- monoclinic potassium niobium chloride (KNbCl₆) (P2₁): r2SCAN+rVV10 cell volume per atom 28 A^3/atom
- LiInP2Se6 (P-31c), gap: G0W0, wavelength: 475, thickness: 500: G0W0 from r2SCAN computed Eg (G0W0, target gap for shifting the spectrum) 2.23 eV
- mullite-type Bi₂Fe₄O₉: r²SCAN mass per unit volume 6.42 g/cm3; vs measured: density = 6530 kg/m³, or 6.53 g/cm³
- Nd2FeAlO6 (P21/c): HSE (remark: 4f moments left out) net magnetic moment μ 0.0 μ_B/atom
- 3R-Ta₂CS₂ (R3̄m): r2SCAN+rVV10 energy of exfoliation 24.6 meV Å⁻²
- cubic EuPt₂ intermetallic (Fd3̄m): r²SCAN mass per unit volume 15.50 g/cm3, E_coh 5.57 eV per atom, total density of states (TDOS) at EF 1.00 per eV per atom
- orthorhombic Zn₃H₂Cl₄ (Fdd2): r²SCAN mass per unit volume 2.64 g/cm3, energy relative to competing phases 54 meV atom⁻¹, E_coh 2.45 eV per atom
- LiNi2F6 (P42/mnm): r²SCAN highest magnetic moment on any atom 1.35 Bohr magnetons, magnetic polarization J 0.00 T, absolute spin polarisation at the Fermi level 0.0 %, energy by which FM order is favored over the best competing order -4 meV per magnetic atom